Calculations on an In atom (bonded to 5 O at 2.06 to 2.22 Å) in a-InGaZnO₄ model prepared by cooling at 270 K/ps (defect-free, quenched sample 8) with r2SCAN (remark: such values missed their lab check, which had only other elements; a learned potential made the glass) yield a ¹¹⁵In quadrupolar coupling constant C_Q of -216 MHz and an electric field gradient asymmetry parameter of 0.54.